DFT results

At the DD-PBE0 on HSE06 geometries level, a complex of a Ga vacancy defect and a Hf atom occupying an In lattice site in indium gallium zinc oxide (P2/m) (row-ordered Ga/Zn, charge state -1, S = 1/2, In site with 6 O neighbors at an average distance of 2.19 Å, approximately C1 symmetry) shows a net spin on all the Ga atoms of -0.01 electrons, a net spin on all the Hf atoms of 0.00 electrons, a net spin on all the In atoms of 0.00 electrons, a net spin on all the O atoms of 0.99 electrons and a net spin on all the Zn atoms of 0.01 electrons.
According to DD-PBE0 on HSE06 geometries, the Ga self-interstitial in β-gallium sesquioxide (C2/m) (spin-1/2 center with charge +2, near-Cs symmetry) (remark: this charge is never the stable one) has a net spin on all the Ga atoms of 0.51 electrons and a net spin on all the O atoms of 0.49 electrons.
At the DD-PBE0 on HSE06 geometries level, Ni at an interstitial site in α-gallium mononitride (spin-1/2 center with charge +1, near-Cs symmetry) shows a net spin on all the Ga atoms of 0.01 electrons, a net spin on all the N atoms of 0.16 electrons and a net spin on all the Ni atoms of 0.84 electrons.